DFT results

HISS run on ordered GaP0.4As0.4Sb0.2 (C2), (100) facet, 17.9 Å thick layer finished: ionization energy = 5.30 eV
hybrid DFT (HSE06) run on Na3HoCl6 (P2_1/c), (010) facet, 3.6 Å thick layer finished: ionization energy = 7.56 eV
DFT (r2SCAN) run on ordered Sn0.4Ge0.6Se0.2Te0.8 (R3m), (11-20) facet, 4.3 Å thick layer finished: ionization energy = 4.97 eV
HSE06@PBE run on BZrN2Cl (I-4m2), (100) facet, 7.8 Å thick layer finished: ionization energy = 7.21 eV